DFT results

- YGe2 (space group P6/mmm): MS2 formation energy per atom -0.58 eV per atom
- B2 CoFe (space group Pm-3m), uniaxially strained by -0.8% along [001]: DFT-r2SCAN magnetic moment per atom 2.41 μB per atom [observed: unstrained CoFe (Pm-3m): saturation moment per atom = 2.5 μB (0 K)]
- TaCo2 (space group Fd-3m), uniaxially strained by -1.5% along [111]: PBEsol+DMFT largest long-lived d-shell local moment in the paramagnetic state 0.254 Bohr magnetons, largest unscreened (instantaneous) d-shell local moment 1.477 Bohr magnetons, quasiparticle mass renormalisation 1.365
- Nb2Os3Sn2 (space group R3m): DFT-PBEsol formation energy per atom -0.09 eV per atom
- C7H5Br2NO2 (space group P-1), uniaxially strained by -3% along [001]: MN12-SX theoretical minimum direct energy gap 3.796 eV
- RbTlCu4Cl4I2 (space group Pm): DFT-HSE06 (remark: doubtful: two programs disagree under PBEsol) mh* (harmonic average over directions) 5.041 m₀
- CN (space group Pnnm), pressure: 8 GPa: TASK (remark: doubtful: the k-points may have missed a band edge, or a crossing of bands) theoretical E_gap 4.45 eV
- MgPb4SSe4 (space group I4/m), (001) biaxial strain, ε = +1%: DFT-PBEsol mh* (harmonic average over directions) 0.180 m₀, energy difference ΔE with respect to the unstrained lattice 2.165 meV atom⁻¹, average in-plane normal stress (+ tensile, − compressive) 1.383 GPa
- La2NiSnO6 (space group P4/mmm): LAK max. atomic spin moment ms 1.703 Bohr magnetons
- TiC (space group P6_3/mmc), pressure: 2 GPa: SCAN electronic DOS in a window of about ±0.2 eV centered on the Fermi energy 0.238 states/eV per atom, average band velocity magnitude at EF 4.477 10⁵ m/s
- Mg2ZnSn3O6 (space group Cm): DFT-r2SCAN volume per atom 16.5 Å³/atom
- Mg5BeNiS8 (space group Immm): DFT-PBEsol formation energy per atom -1.07 eV per atom